AuSn in P6_3/mmc, No. 194, NiAs-type by PBEsol -> lattice constant a 4.333 Å, lattice constant c 5.552 Å [experiment: a = 4.32 Å (NiAs type)]
BAs in F-43m, under a constant hydrostatic tension of 2 GPa by RPBE -> lattice constant a 4.866 Å [experiment: BAs (cubic, F-43m) at ambient pressure: a = 4.777 Å (298 K)]
wurtzite GaN with Li on 16.7% of the cation sites and Ta on 16.7% of the cation sites, stress-free, one quasi-random Ga32Li8Ta8N48 cell by PBEsol (remark: not checked against measurements) -> lattice constant a 3.261 Å, lattice constant c 5.127 Å
rs-AlN with 16.7 cation% Ga and 16.7 cation% Lu, unstressed, disorder represented by a single Al32Ga8Lu8N48 quasirandom cell by r²SCAN+rVV10 (remark: not checked against measurements) -> lattice constant a 4.215 Å
zinc blende AlN co-doped with 16.7% Ga and 16.7% Y on the cation sites, unstressed, disorder represented by a single Al32Ga8Y8N48 quasirandom cell by LDA (remark: not checked against measurements) -> lattice constant a 4.496 Å
rs-ZnO with 4.17 cation% Na and 4.17 cation% Y, unstressed, disorder represented by a single Zn44Na2Y2O48 quasirandom cell by PBEsol (remark: not checked against measurements) -> lattice constant a 4.302 Å
zirconium disulfide in P-3m1, No. 164, 1T phase by rev-vdW-DF2 -> lattice constant a 3.656 Å, lattice constant c 5.821 Å [experiment: a = 3.68, c = 5.85 Å (CdI2 type)]
wurtzite ZnO alloyed with Li and Y at 8.33% and 8.33% of the cation sites, respectively, unstressed, disorder represented by a single Zn40Li4Y4O48 quasirandom cell by r2SCAN (remark: not checked against measurements) -> lattice constant a 3.291 Å, lattice constant c 5.166 Å
layered hexagonal (held flat) GaN with Ca on 4.17% of the cation sites and Ge on 4.17% of the cation sites, stress-free, one quasi-random Ga44Ca2Ge2N48 cell by r2SCAN (remark: not checked against measurements) -> lattice constant a 3.333 Å, lattice constant c 4.715 Å
polar orthorhombic (Pca21) ZrO2 with Ba on 3.12% of the cation sites and W on 3.12% of the cation sites, stress-free, one quasi-random Zr30BaWO64 cell by r²SCAN+rVV10 (remark: not checked against measurements) -> lattice constant a 5.294 Å, lattice constant b 5.086 Å, lattice constant c 5.109 Å
As-doped layered hexagonal GaN, held flat, with As on 4.17% of anion sites, fully relaxed Ga48N46As2 supercell by PBEsol (remark: not checked against measurements) -> lattice constant a 3.330 Å, lattice constant c 4.862 Å
wurtzite GaN with P on 8.33% of the anion sites, stress-free, Ga48P4N44 cell by PBEsol (remark: not checked against measurements) -> lattice constant a 3.237 Å, lattice constant c 5.275 Å
wurtzite GaN alloyed with Be and Ge at 4.17% and 4.17% of the cation sites, respectively, unstressed, disorder represented by a single Ga44Be2Ge2N48 quasirandom cell by LDA (remark: not checked against measurements) -> lattice constant a 3.137 Å, lattice constant c 5.115 Å
Ca-Zr co-doped h-BN-like AlN (8.33% Ca, 8.33% Zr of cation sites), constrained to be planar, -3% biaxial strain relative to the wurtzite phase's (0001) plane, one Al40Ca4Zr4N48 SQS cell by r²SCAN+rVV10 (remark: not checked against measurements) -> lattice constant a 3.110 Å, lattice constant c 5.053 Å
zinc blende ZnO co-doped with 8.33% Na and 8.33% In on the cation sites, unstressed, disorder represented by a single Zn40Na4In4O48 quasirandom cell by PBEsol (remark: not checked against measurements) -> lattice constant a 4.618 Å
polar Pca2₁ ZrO2 with cation-site fractions of 3.12% Ca and 3.12% W, unstressed, disorder represented by a single Zr30CaWO64 quasirandom cell by LDA (remark: not checked against measurements) -> lattice constant a 5.214 Å, lattice constant b 5.019 Å, lattice constant c 5.036 Å
rutile (101) TiO2/GeO2 SL, 1/3 cation-layer sequence, stress-free, sp. gr. P21/c, ideal rutile axis convention by PBEsol (remark: not checked against measurements) -> lattice constant a 4.457 Å, lattice constant b 4.458 Å, lattice constant c 2.915 Å, volume per formula unit 28.96 Å³, largest deviation of a cell angle from 90° 0.2 degrees
layered hexagonal (held flat) ZnO with Mn on 33.3% of the cation sites, stress-free, one quasi-random Zn32Mn16O48 cell by LDA (remark: not checked against measurements) -> lattice constant a 3.435 Å, lattice constant c 4.387 Å
polar orthorhombic (Pca21) Hf0.25Zr0.75O2 with Y on 6.25% of the cation sites and compensating vacancies on 1.56% of the O sites, stress-free, one quasi-random Zr23Hf7Y2O63 cell by r2SCAN -> lattice constant a 5.288 Å, lattice constant b 5.077 Å, lattice constant c 5.116 Å
polar orthorhombic (Pca21) HfO2 with Ho on 12.5% of the cation sites and compensating vacancies on 3.12% of the O sites, unstressed, disorder represented by a single Hf28Ho4O62 quasirandom cell by LDA (remark: not checked against measurements) -> lattice constant a 5.188 Å, lattice constant b 5.015 Å, lattice constant c 5.060 Å
rock salt Zn0.67Mg0.33O with Hf on 4.17% of the cation sites and compensating vacancies on 4.17% of the cation sites, stress-free, one quasi-random Zn28Mg16Hf2O48 cell by LDA (remark: not checked against measurements) -> lattice constant a 4.213 Å
zinc blende GaN co-doped with 12.5% Li and 25% Hf on the cation sites, unstressed, disorder represented by a single Ga30Hf12Li6N48 quasirandom cell by PBEsol (remark: not checked against measurements) -> lattice constant a 4.618 Å
polar orthorhombic (Pca21) Hf0.5Zr0.5O2 with Sr on 6.25% of the cation sites and Nb on 12.5% of the cation sites, stress-free, one quasi-random Hf13Zr13Nb4Sr2O64 cell by LDA (remark: not checked against measurements) -> lattice constant a 5.205 Å, lattice constant b 5.009 Å, lattice constant c 5.057 Å
zinc blende AlN co-doped with 8.33% Mg and 8.33% Sn on the cation sites, unstressed, disorder represented by a single Al40Mg4Sn4N48 quasirandom cell by LDA (remark: not checked against measurements) -> lattice constant a 4.411 Å
Mg-Zr co-doped h-BN-like AlN (8.33% Mg, 8.33% Zr of cation sites), constrained to be planar, -3% biaxial strain relative to the wurtzite phase's (0001) plane, one Al40Mg4Zr4N48 SQS cell by LDA (remark: not checked against measurements) -> lattice constant a 3.063 Å, lattice constant c 4.621 Å
polar Pca2₁ Hf0.5Zr0.5O2 with cation-site fractions of 9.38% La and 9.38% V, unstressed, disorder represented by a single Hf13Zr13La3V3O64 quasirandom cell by LDA (remark: not checked against measurements) -> lattice constant a 5.288 Å, lattice constant b 5.018 Å, lattice constant c 5.066 Å
Zn-Ge co-doped h-BN-like GaN (8.33% Zn, 8.33% Ge of cation sites), constrained to be planar, unstressed, disorder represented by a single Ga40Zn4Ge4N48 quasirandom cell by PBEsol (remark: not checked against measurements) -> lattice constant a 3.309 Å, lattice constant c 4.716 Å
Zn-Hf co-doped h-BN-like GaN (8.33% Zn, 8.33% Hf of cation sites), constrained to be planar, +2% biaxial strain relative to the wurtzite phase's (0001) plane, one Ga40Zn4Hf4N48 SQS cell by LDA (remark: not checked against measurements) -> lattice constant a 3.257 Å, lattice constant c 4.804 Å
perovskite BaZrO3 with 1 W for Zr and 1 Ba vacancy in 8 formula units, lowest arrangement found, stress-free, space group R3m, pseudocubic axes a ≤ b ≤ c by r²SCAN+rVV10 (remark: not checked against measurements) -> lattice constant a 4.161 Å, lattice constant b 4.161 Å, lattice constant c 4.161 Å, volume per formula unit 72.03 Å³, mean bond angle at the anions that join octahedra 173.9 degrees, largest deviation of a cell angle from 90° 0.1 degrees
layered hexagonal GaN doped with 16.7 cat% In, held flat, -1% biaxial strain relative to the wurtzite phase's (0001) plane, one Ga40In8N48 SQS cell by r²SCAN+rVV10 (remark: not checked against measurements) -> lattice constant a 3.204 Å, lattice constant c 5.324 Å
(La, V) co-doped rutile TiO2 with 1 La and 1 V on Ti sites in 16 formula units, lowest-energy configuration in the search, zero-stress geometry, symmetry P1, a ≤ b along the parent rutile axes by LDA (remark: not checked against measurements; the rutile cell is partly reconstructed; the rutile cell can't hold a distortion that may lower it) -> lattice constant a 4.586 Å, lattice constant b 4.588 Å, lattice constant c 2.974 Å, volume per formula unit 31.28 Å³, largest deviation of a cell angle from 90° 0.9 degrees
polar Pca2₁ ZrO2 with cation-site fractions of 6.25% Ge and 6.25% Sn, unstressed, disorder represented by a single Zr28Ge2Sn2O64 quasirandom cell by r2SCAN (remark: not checked against measurements) -> lattice constant a 5.350 Å, lattice constant b 5.044 Å, lattice constant c 5.089 Å